Calculated properties

Q: What does DFT-PBE give for niobium molybdenum nitride (NbMoN2) (space group P-3m1, trigonal) ((0001) in-plane biaxial strain of +0.8%)?
A: The N(E) within ~0.2 eV of EF is 0.412 states/eV per atom, the ⟨vF⟩ is 5.717 10⁵ m/s, the elastic strain energy is 2.565 meV/atom and the average in-plane stress (σxx + σyy)/2 (tensile > 0) is 5.035 GPa.

Task: estimate the DFT-r2SCAN result for titanium molybdenum nitride (TiMo3N4) (space group P2/m, monoclinic) ((100) in-plane biaxial strain of -1.6%).
Answer: N(E) within ~0.2 eV of EF 0.425 states/eV per atom, elastic strain energy 11.98 meV/atom and average in-plane stress (σxx + σyy)/2 (tensile > 0) -12.13 GPa

Task: estimate the PBEsol+D3(BJ) result for CsCl-type AgCd.
Answer: N(E) within ~0.2 eV of EF 0.245 states/eV per atom, ⟨vF⟩ 15.31 10⁵ m/s, shear modulus (VRH average) 25.72 GPa, Hill Young's modulus EH 71.76 GPa, elastic stiffness coefficient c11 118.0 GPa and elastic stiffness coefficient c12 111.5 GPa

Q: What does DFT-PBEsol give for BaCoOSe (space group Cmcm) (+2.4% biaxial strain in the (001) plane)?
A: The N(E) within ~0.2 eV of EF is 0.570 states/eV per atom, the spin polarization near the Fermi level is -67.69 %, the largest on-site spin moment is 2.280 Bohr magnetons, the elastic strain energy is 9.637 meV/atom and the average in-plane stress (σxx + σyy)/2 (tensile > 0) is 3.166 GPa.

Q: What does DFT-PBEsol give for Cr3Si-type PtTi3 (uniaxial strain ε = +3% along [111])?
A: The N(E) within ~0.2 eV of EF is 1.232 states/eV per atom.

Task: estimate the DFT-PBEsol result for ordered Zr0.5Hf0.5Se2 (space group P4/mmm, tetragonal) (remark: doubtful).
Answer: N(E) within ~0.2 eV of EF 0.349 states/eV per atom

Task: estimate the DFT (LDA) result for simple cubic Ge (remark: doubtful).
Answer: N(E) within ~0.2 eV of EF 0.452 states/eV per atom and ⟨vF⟩ 14.41 10⁵ m/s

Q: What does DFT-PBEsol give for Al2NP (space group P-4m2, tetragonal) (remark: doubtful)?
A: The N(E) within ~0.2 eV of EF is 0.090 states/eV per atom.

Task: estimate the PBE+rVV10L result for zirconium tantalum silicide (ZrTaSi4) (space group F222, orthorhombic).
Answer: N(E) within ~0.2 eV of EF 0.219 states/eV per atom

Q: What does DFT-PBE give for alpha-MnTe (remark: doubtful)?
A: The N(E) within ~0.2 eV of EF is 0.167 states/eV per atom.

Task: estimate the DFT-r2SCAN result for zinc copper silicide (ZnCuSi) (space group P-62m, hexagonal) (in the unit cell of ScCuSi).
Answer: N(E) within ~0.2 eV of EF 0.398 states/eV per atom

Task: estimate the DFT-PBEsol result for platinum silicide (Pt2Si3) (space group P6_3/mmc, hexagonal) ((0001) in-plane biaxial strain of +0.8%).
Answer: N(E) within ~0.2 eV of EF 0.311 states/eV per atom